Computed values

Task: estimate the r²SCAN result for orthorhombic Ti2ZrSiO8 (Cmmm).
Answer: a 6.351 angstrom, cell parameter along the b axis 6.501 angstrom and unit cell dimension c 5.979 angstrom